Calculations on GaInAg2Se2Te2 (No. 5) (+1% biaxial strain in the (001) plane) with DD-PBE0 yield a theoretical energy band gap of 0.85 eV.
Calculations on the platinum germanide PtGe2 (No. 58) (+1% biaxial strain in the (001) plane) with HISS yield a theoretical energy band gap of 0.00 eV. Measurements on unstrained PtGe2 (Pnnm) find a band gap of 0 eV (metallic, no gap).
With LDA (VWN), we obtain for CsK2Br3 (Immm) (at 2 GPa) a theoretical energy band gap of 4.13 eV.
With rev-vdW-DF2, we obtain for the magnesium cobalt germanide MgCoGe (No. 129) a theoretical energy band gap of 0.00 eV.
With DFT-HSE06, we obtain for the gallium aluminum selenide GaAlSe3 (No. 9) a theoretical energy band gap of 2.33 eV.
Calculations on SiC (Imm2) (at 10 GPa) with optB88-vdW yield a theoretical energy band gap of 0.65 eV. When SiC (4H, P63mc) at ambient pressure is measured, the band gap is 3.23 eV (300 K).
With AM05, we obtain for NaK3N4I2 (No. 8) a theoretical energy band gap of 0.00 eV.
Calculations on TiIrCu intermetallic (No. 63) (at 5 GPa) with DFT-r2SCAN yield a theoretical energy band gap of 0.00 eV.
Calculations on the strontium magnesium platinum germanide SrMgPtGe2 (No. 119) with r²SCAN+D3(BJ)-ATM yield a theoretical energy band gap of 0.00 eV.
Calculations on the calcium silver arsenide CaAgAs (No. 216) with B1WC yield a theoretical energy band gap of 0.49 eV.
With DFT-HSE06, we obtain for the cadmium zinc telluride CdZn3Te4 (No. 215) (on the lattice of PbZn3Te4) a theoretical energy band gap of 1.51 eV.
With DFT-HSE06, we obtain for the titanium molybdenum germanide Ti3MoGe2 (No. 164) a theoretical energy band gap of 0.00 eV.
With PBEsol0, we obtain for SnHgAg2S2Se2 (No. 42) (+2.4% biaxial strain in the (001) plane, other dimensions held) a theoretical energy band gap of 1.06 eV.
Calculations on WVSe2Te2 (No. 156) (on the lattice of TaWSe2Te2) with MS-PBEl yield a theoretical energy band gap of 0.00 eV.
With DFT-HSE06, we obtain for the indium aluminum nitride InAlN2 (No. 166) (at 5 GPa) a theoretical energy band gap of 3.33 eV. Experiment gives Al0.5In0.5N (alloy, wurtzite, P63mc) an optical gap of 2.56 eV (film, sputtered on sapphire, degenerate n-type 10^20-10^21 cm-3, Burstein-Moss shifted).
Calculations on NiIn2 intermetallic (No. 225) with TM yield a theoretical energy band gap of 0.00 eV.
With rMS-RPBEl, we obtain for KInW2O8 (P-3m1) a theoretical energy band gap of 4.72 eV.
With DD-RSH-CAM, we obtain for MgSiO3 (No. 155) (at 8 GPa) a theoretical energy band gap of 9.78 eV. Experiment gives MgSiO3 (enstatite, Pbca) at ambient pressure a band gap of 8.8 eV (300 K, normal-incidence specular reflectance).
Calculations on Pb2Au2LiNaTe4 (No. 3) (-3% uniaxial strain along [100]) with DD-r²SCANH yield a theoretical energy band gap of 1.43 eV.
With DFT-HSE06, we obtain for BaAuGa2Si (I4mm) a theoretical energy band gap of 0.00 eV.
Calculations on VW intermetallic (No. 227) (+1.5% biaxial strain in the (111) plane, other dimensions held) with MS-PBEl yield a theoretical energy band gap of 0.00 eV.
With rMS-RPBEl, we obtain for Co2MnSn (Fm-3m) a theoretical energy band gap of 0.00 eV.
Calculations on Ba2P (I41/amd) with optB88-vdW yield a theoretical energy band gap of 0.00 eV.
Calculations on the hafnium platinum oxide HfPtO4 (No. 109) with vdW-DF-C09 yield a theoretical energy band gap of 0.96 eV.
Calculations on the hafnium selenide HfSe3 (No. 11) (-1% biaxial strain in the (001) plane) with HISS yield a theoretical energy band gap of 1.10 eV. In experiments on unstrained HfSe3 (ZrSe3 type, P21/m), the optical gap is 1.02 eV (diffuse reflectance spectroscopy).
Calculations on the manganese carbide MnC4 (No. 58) (on the lattice of MnB4) with PBEsol+DMFT yield a theoretical energy band gap of 0.00 eV.
Calculations on the molybdenum platinum telluride MoPtTe4 (No. 164) with DFT-HSE06 yield a theoretical energy band gap of 0.00 eV.
With HSE12, we obtain for TaVMn intermetallic (No. 74) (remark: doubtful: it relaxed to a cell whose proportions differ from the given one's by over 8%) a theoretical energy band gap of 0.00 eV.
Calculations on Nb3HfCN3 (No. 221) with BEEF-vdW yield a theoretical energy band gap of 0.00 eV.
Calculations on MgHgTe2 (I-42d) (at 2 GPa) with r²SCAN+SOC yield a theoretical energy band gap of 1.18 eV.
Calculations on CuSi2P3 (No. 44) (at 3 GPa) with MS2 yield a theoretical energy band gap of 0.00 eV.
Calculations on the sodium lithium arsenide NaLi2As (No. 160) with M11 yield a theoretical energy band gap of 4.65 eV.